First-principles data

At the r2SCAN shifted to the HSE06 gap level, triclinic La5LiSi4ON10 (P1, triclinic) shows a refractive index at 589 nm (at 50° from b) of 2.39, a refractive index at 589 nm (at 39° from c) of 2.43 and a refractive index at 589 nm (at 28° from a) of 2.50.
According to r2SCAN shifted to the HSE06 gap + spin-orbit coupling, trigonal ScMgCsI6 (P312, trigonal) has a refractive index at 589 nm (across c) of 2.01 and a refractive index at 589 nm (along c) of 1.96.
According to r2SCAN+rVV10 shifted to the HSE06 gap, tetragonal ZnCdGeSe4 (I-4, tetragonal) has a refractive index at 589 nm (across c) of 2.97 and a refractive index at 589 nm (along c) of 2.99.
According to r2SCAN+rVV10 shifted to the HSE06 gap, RbAmGeS4 (P21) has a refractive index at 589 nm (perpendicular to the ab plane) of 2.25, a refractive index at 589 nm (along b) of 2.48 and a refractive index at 589 nm (along a) of 2.61.
According to r2SCAN+rVV10 shifted to the HSE06 gap, monoclinic C14H11NO3 (P21, monoclinic) has a refractive index at 589 nm (at 19° from c) of 1.75, a refractive index at 589 nm (along b) of 1.80 and a refractive index at 589 nm (at 23° from a) of 1.87.
According to r2SCAN+rVV10 shifted to the HSE06 gap, monoclinic TcTlBr6 (C2/m, monoclinic) has a refractive index at 589 nm (at 52° from a) of 0.76, a refractive index at 589 nm (along b) of 2.34 and a refractive index at 589 nm (at 33° from c) of 3.21.
According to r2SCAN+rVV10 shifted to the HSE06 gap, C12H4N2S2 (P-1) has a refractive index at 589 nm (at 31° from a) of 1.64, a refractive index at 589 nm (at 10° from c) of 2.49 and a refractive index at 589 nm (at 30° from b) of 2.98.
According to r2SCAN+rVV10 shifted to the HSE06 gap, BaCa2Sb2 (P-3m1) has a refractive index at 589 nm (across c) of 3.35 and a refractive index at 589 nm (along c) of 3.19.
According to r2SCAN shifted to the HSE06 gap, trigonal HfLiKF6 (P-31c, trigonal) has a refractive index at 589 nm (across c) of 1.42 and a refractive index at 589 nm (along c) of 1.41.
At the r2SCAN shifted to the HSE06 gap level, trigonal ZnCuYP2 (P3m1, trigonal) shows a refractive index at 589 nm (across c) of 4.95 and a refractive index at 589 nm (along c) of 5.08.
At the r2SCAN shifted to the HSE06 gap level, Sr2AgO2F (R-3m) shows a refractive index at 589 nm (across c) of 1.90 and a refractive index at 589 nm (along c) of 1.86.
According to r2SCAN+rVV10 shifted to the HSE06 gap, monoclinic BaNaBSe3 (C2/m, monoclinic) has a refractive index at 589 nm (at 35° from c) of 2.09, a refractive index at 589 nm (along b) of 2.46 and a refractive index at 589 nm (at 20° from a) of 2.46.